Computed values

Si(CH₃)₃(OC(CH₃)(CHC(CH₃)(O)))(ads) on Mo(110) by r²SCAN+rVV10//rev-vdW-DF2 (remark: the same calculation in rev-vdW-DF2 missed its lab check on binding energies) => ΔG of adsorption at 200 °C and a pressure of 10 Pa, harmonic adsorbate model -2.13 eV, ΔG of adsorption at 300 °C and a pressure of 10 Pa, harmonic adsorbate model -1.78 eV, ΔG of adsorption at 400 °C and a pressure of 10 Pa, harmonic adsorbate model -1.44 eV
gas-phase abstraction CuCl + H → Cu + HCl by ωB97M-V//ωB97X-D3(BJ) => Eckart tunneling correction factor for the highest transition state at 100 °C 1, Eckart tunneling correction factor for the highest transition state at 200 °C 1, Eckart tunneling correction factor for the highest transition state at 300 °C 1, Eckart tunneling correction factor for the highest transition state at 400 °C 1
gaseous C6H5Br, name: bromobenzene by ωB97M-V//ωB97X-D3(BJ) => IP_vert 9.03 eV, adiabatic ionization energy (AIE) 8.84 eV
clean amorphous InGaZnO₄, P atom (bonded to 3 H, and to Zn of the surface) of intact adsorbed PH3, coverage 0.86 × 10¹⁴ cm⁻² by PBEsol ΔSCF on r²SCAN+rVV10 geometries (remark: not checked against measurements; one small patch, and a learned potential made the glass) => P 2p3/2 core-level shift with respect to P bound to 3 H atoms in gaseous PH₃ 0.74 eV
TaN (space group P-6m2), WC-type phase, stretched in the [10-11] direction under uniaxial stress conditions by DFT-r2SCAN => true stress at 12.5% elongation 38.7 GPa, true stress at 13.8% elongation 37.7 GPa, true stress at 15% elongation 36.6 GPa
RuAl (space group Pm-3m), Cu on Al's site at the antiphase boundary on (112), with a shift of 1/2[11-1], after sliding sideways from the ideal structure by DFT-r2SCAN => net atomic charge of Cu from Bader analysis, site nearest the fault plane -0.36 e, dNN(Cu), site closest to fault plane 2.464 Å, net atomic charge of Cu from Bader analysis, far from the fault 0.07 e, distance between Cu and its closest neighboring atom, far from the fault 2.562 Å, defect relaxation volume away from the fault, in the bulk-like region -1.3 Å3
gaseous GeMe4, name: tetramethylgermane by binary-encounter-Bethe (BEB) theory on Hartree-Fock orbitals with an ωB97M-V threshold (remark: not checked against measurements) => Maxwellian electron-impact ionization rate coefficient at Te = 2 eV 4.1e-16 m³/s, Maxwellian electron-impact ionization rate coefficient at Te = 3 eV 3.3e-15 m³/s, Maxwellian electron-impact ionization rate coefficient at Te = 5 eV 2.2e-14 m³/s, Maxwellian electron-impact ionization rate coefficient at Te = 10 eV 1.1e-13 m³/s
BN (space group F-43m), Si incorporated on the N sublattice by DFT-HSE06 (remark: this charge state isn't settled) => nearest-neighbor Si-B distance (charge state +2) 1.88 Å, Si off-site displacement, q = +2 0.00 Å, nearest-neighbor Si-B distance (charge state +1) 1.81 Å, Si off-site displacement, q = +1 0.04 Å, nearest-neighbor Si-B distance (charge state 0) 1.79 Å, Si off-site displacement, q = 0 0.05 Å
regular zinc-oxygen bond near the interface of amorphous HfO₂ on amorphous InGaZn₄O₇, 1.9 Å into the amorphous InGaZn4O7 from interface 2, total charge 0, reaction: Zn-O + H2 → Zn-H + H-O by DFT-HSE06 (remark: one path at one site in one model; may include a change elsewhere in the stack; not checked against measurements) => activation energy of the forward reaction 0.72 eV, Ea,rev 0.21 eV, reaction energy ΔEr (EFS − EIS) 0.51 eV
amorphous indium gallium zinc oxide with an atomic ratio of In:Ga:Zn = 2:2:1, O atom (bonded to 2 In and 1 Ga; 2.87 Å from the defect) at interstitial H (charge +1; as a hydroxyl; nearest metals Ga at 2.4 Å, In at 2.5 Å, Ga at 2.5 Å, Zn at 2.6 Å and Ga at 2.9 Å) by LAK on r²SCAN geometries (remark: such values missed their lab check; a learned potential made the glass) => ¹⁷O quadrupole coupling C_Q (eQV_zz/h) -3.47 MHz
second intermediate in the aqueous cleavage of the Si-O bond of Si(OSiH3)2F-OSiH3 (a cluster model of SiO2) by water (helped by H2SO4), 3 further explicit waters, etchant at 1 mol/L, its parts already together, associative path; at this point: adduct by ωB97M-V/SMD//B3LYP-D4 => Wiberg bond index of the Si–O bond to the leaving group 0.35, intrinsic atomic orbital (IAO) charge on the Si center 1.93 e, intrinsic atomic orbital (IAO) charge of the departing oxygen -0.84 e
gas-phase dissociation Rh(acac)(CO) → Rh(acac) + CO, acac: acetylacetonato by ωB97M-V//ωB97X-D3(BJ) (remark: not checked against measurements; far from the other functionals; a ground state's spin is unsure; spin-contaminated) => energy required to break the bond at T = 0 K 2.01 eV
reaction of [PtCl₅(OH)]²⁻ with Cl⁻ and H⁺ in water to give [PtCl₆]²⁻ and H₂O by LC-ωPBE-D3(BJ)/SMD//B3LYP-D4 with no outer waters and a literature proton hydration energy (remark: not checked against measurements, and ωB97M-V/SMD's mean absolute error on binding constants is 8.1 log units) => log K at 25 °C 14.3
SiH2(NEt2)2 adsorbed on bare Co(0001), molecular adsorption, coverage 0.68 nm⁻² by r²SCAN+rVV10 (remark: at best metastable, as a reacted form is lower in r2SCAN+rVV10) => net Bader charge of the adsorbate -0.07 e, Φ(with adsorbate) − Φ(without adsorbate) -1.13 eV, modulus of the adsorbate's Hirshfeld-projected spin magnetic moment 0.09 μ_B
Br atom elimination from NiHBr upon gas-phase electron capture to leave the NiH⁻ anion by CCSD(T)//ωB97X-D3(BJ) (remark: not checked against measurements; a ground state's spin is unsure) => thermochemical onset at 0 K 2.37 eV
gas-phase reaction AlH2(NHtBu) → AlH2 + NHtBu by ωB97M(2)//PBE0-D3(BJ) (remark: not checked against measurements) => bond dissociation enthalpy (BDE) at 298 K 434.2 kJ mol⁻¹